Calculated properties

compound & space group & case & functional & surface energy [J/m2] \\
\hline
Ca2Zr3O8 & R-3m & (0001) surface & DFT-r2SCAN & 0.8 \\
tetragonal Ru$_2$AlSi & P4/mmm, tetragonal & (1 0 3) surface & DFT-r2SCAN & 2.5 \\